* Al2CuO4 spinel: DFT (r2SCAN) absolute value of the nuclear quadrupole coupling constant of aluminum 4.32 MHz, highest zero-field quadrupole resonance frequency of the Al nuclei 1.16 MHz, V_zz(O) 5.20 ×10²¹ V/m², (V_xx − V_yy)/V_zz at the O site 0.00, absolute value of the nuclear quadrupole coupling constant of oxygen 3.22 MHz, highest zero-field quadrupole resonance frequency of the O nuclei 0.966 MHz
* intermetallic ScInAl2 [P4/mmm]: DFT (r2SCAN) absolute value of the nuclear quadrupole coupling constant of indium 169 MHz, highest zero-field quadrupole resonance frequency of the In nuclei 28.2 MHz, V_zz(Al) 2.01 ×10²¹ V/m², (V_xx − V_yy)/V_zz at the Al site 0.23, absolute value of the nuclear quadrupole coupling constant of aluminum 7.12 MHz, highest zero-field quadrupole resonance frequency of the Al nuclei 2.11 MHz
* SrAlP (strontium aluminum phosphide) [Pnma]: DFT (r2SCAN) absolute value of the nuclear quadrupole coupling constant of aluminum 8.40 MHz, highest zero-field quadrupole resonance frequency of the Al nuclei 2.50 MHz, V_zz(P) 5.38 ×10²¹ V/m², (V_xx − V_yy)/V_zz at the P site 0.11
* RbSbBrF3 [P-1]: DFT (r2SCAN) absolute value of the nuclear quadrupole coupling constant of antimony 405 MHz, highest zero-field quadrupole resonance frequency of the Sb nuclei 120 MHz, V_zz(Br) -10.0 ×10²¹ V/m², (V_xx − V_yy)/V_zz at the Br site 0.32, absolute value of the nuclear quadrupole coupling constant of bromine 74.9 MHz, highest zero-field quadrupole resonance frequency of the Br nuclei 38.1 MHz
* Ba3ZrV2O9 (barium zirconium vanadium oxide) [C2]: r²SCAN+U absolute value of the nuclear quadrupole coupling constant of vanadium 3.55 MHz, highest zero-field quadrupole resonance frequency of the V nuclei 0.755 MHz
* CsRb2HgF6 (cesium rubidium mercury fluoride) [P2_1/c]: DFT (r2SCAN) absolute value of the nuclear quadrupole coupling constant of rubidium 14.9 MHz, highest zero-field quadrupole resonance frequency of the Rb nuclei 7.89 MHz
* BaCu2F8 (barium copper fluoride) [P-1]: DFT (r2SCAN) absolute value of the nuclear quadrupole coupling constant of copper 54.2 MHz, highest zero-field quadrupole resonance frequency of the Cu nuclei 27.1 MHz
* KPu4Cl12 (potassium plutonium chloride) [Im-3]: r²SCAN+U absolute value of the nuclear quadrupole coupling constant of chlorine 11.5 MHz, highest zero-field quadrupole resonance frequency of the Cl nuclei 5.77 MHz
* SrLa2Pd4Ge4 (strontium lanthanum palladium germanide) [Immm]: DFT (r2SCAN) absolute value of the nuclear quadrupole coupling constant of lanthanum 21.7 MHz, highest zero-field quadrupole resonance frequency of the La nuclei 4.40 MHz
* Mg2Co2Ge (magnesium cobalt germanide) [P4/mbm]: DFT (r2SCAN) absolute value of the nuclear quadrupole coupling constant of cobalt 60.4 MHz, highest zero-field quadrupole resonance frequency of the Co nuclei 12.3 MHz, V_zz(Ge) 13.9 ×10²¹ V/m², (V_xx − V_yy)/V_zz at the Ge site 0.00, absolute value of the nuclear quadrupole coupling constant of germanium 65.7 MHz, highest zero-field quadrupole resonance frequency of the Ge nuclei 11.0 MHz
* ScHf2Ir4Zn [R-3m]: DFT (r2SCAN) absolute value of the nuclear quadrupole coupling constant of hafnium 128 MHz, highest zero-field quadrupole resonance frequency of the Hf nuclei 27.4 MHz, V_zz(Zn) 0.16 ×10²¹ V/m², (V_xx − V_yy)/V_zz at the Zn site 0.00, absolute value of the nuclear quadrupole coupling constant of zinc 0.463 MHz, highest zero-field quadrupole resonance frequency of the Zn nuclei 0.139 MHz
* InSbTe2 [P2_1/m]: r²SCAN+rVV10 absolute value of the nuclear quadrupole coupling constant of antimony 109 MHz, highest zero-field quadrupole resonance frequency of the Sb nuclei 32.7 MHz
* intermetallic CuAg2Zn [P4mm]: DFT (r2SCAN) absolute value of the nuclear quadrupole coupling constant of zinc 0.728 MHz, highest zero-field quadrupole resonance frequency of the Zn nuclei 0.218 MHz
* LuNiGa2 [Cmcm]: DFT (r2SCAN) absolute value of the nuclear quadrupole coupling constant of nickel 12.2 MHz, highest zero-field quadrupole resonance frequency of the Ni nuclei 6.34 MHz, V_zz(Ga) 5.95 ×10²¹ V/m², (V_xx − V_yy)/V_zz at the Ga site 0.07, absolute value of the nuclear quadrupole coupling constant of gallium 24.6 MHz, highest zero-field quadrupole resonance frequency of the Ga nuclei 12.3 MHz
* ScInSnI6 (scandium indium tin iodide) [P312]: r²SCAN+rVV10 absolute value of the nuclear quadrupole coupling constant of indium 1.73 MHz, highest zero-field quadrupole resonance frequency of the In nuclei 0.288 MHz, V_zz(Sn) 0.33 ×10²¹ V/m², (V_xx − V_yy)/V_zz at the Sn site 0.00, V_zz(I) -24.6 ×10²¹ V/m², (V_xx − V_yy)/V_zz at the I site 0.12
* BaInGa [P-6m2]: DFT (r2SCAN) absolute value of the nuclear quadrupole coupling constant of indium 86.3 MHz, highest zero-field quadrupole resonance frequency of the In nuclei 14.4 MHz, V_zz(Ga) 2.95 ×10²¹ V/m², (V_xx − V_yy)/V_zz at the Ga site 0.00, absolute value of the nuclear quadrupole coupling constant of gallium 12.2 MHz, highest zero-field quadrupole resonance frequency of the Ga nuclei 6.10 MHz
* C12H24Cl2N4NiO18Sr2 [P-1]: r²SCAN+U+rVV10 absolute value of the nuclear quadrupole coupling constant of nickel 15.6 MHz, highest zero-field quadrupole resonance frequency of the Ni nuclei 8.18 MHz, V_zz(Cl) -4.14 ×10²¹ V/m², (V_xx − V_yy)/V_zz at the Cl site 0.56, absolute value of the nuclear quadrupole coupling constant of chlorine 8.17 MHz, highest zero-field quadrupole resonance frequency of the Cl nuclei 4.30 MHz
* RbTaMoO6 (rubidium tantalum molybdenum oxide) [Imma]: DFT (r2SCAN) absolute value of the nuclear quadrupole coupling constant of tantalum 1013 MHz, highest zero-field quadrupole resonance frequency of the Ta nuclei 210 MHz, V_zz(Mo) 5.43 ×10²¹ V/m², (V_xx − V_yy)/V_zz at the Mo site 0.45, absolute value of the nuclear quadrupole coupling constant of molybdenum 2.89 MHz, highest zero-field quadrupole resonance frequency of the Mo nuclei 0.836 MHz
* SrAg4As2 (strontium silver arsenide) [R-3m]: DFT (r2SCAN) absolute value of the nuclear quadrupole coupling constant of arsenic 15.8 MHz, highest zero-field quadrupole resonance frequency of the As nuclei 7.88 MHz
* intermetallic Mg2Ni2Ga [Immm]: DFT (r2SCAN) absolute value of the nuclear quadrupole coupling constant of nickel 14.8 MHz, highest zero-field quadrupole resonance frequency of the Ni nuclei 7.49 MHz, V_zz(Ga) 13.4 ×10²¹ V/m², (V_xx − V_yy)/V_zz at the Ga site 0.64, absolute value of the nuclear quadrupole coupling constant of gallium 55.6 MHz, highest zero-field quadrupole resonance frequency of the Ga nuclei 29.6 MHz
* ScCoSb (scandium cobalt antimonide) [P-62m]: DFT (r2SCAN) absolute value of the nuclear quadrupole coupling constant of cobalt 10.6 MHz, highest zero-field quadrupole resonance frequency of the Co nuclei 2.27 MHz
* ScNbC2 (scandium niobium carbide) [P6_3/mmc]: DFT (r2SCAN) absolute value of the nuclear quadrupole coupling constant of niobium 23.0 MHz, highest zero-field quadrupole resonance frequency of the Nb nuclei 3.84 MHz, V_zz(C) 1.48 ×10²¹ V/m², (V_xx − V_yy)/V_zz at the C site 0.00
* GdMnCl6 [C2]: r²SCAN+U+rVV10 absolute value of the nuclear quadrupole coupling constant of manganese 41.7 MHz, highest zero-field quadrupole resonance frequency of the Mn nuclei 12.5 MHz
* AgTlGeSe3 [P2_1/m]: r²SCAN+rVV10 absolute value of the nuclear quadrupole coupling constant of germanium 25.0 MHz, highest zero-field quadrupole resonance frequency of the Ge nuclei 3.93 MHz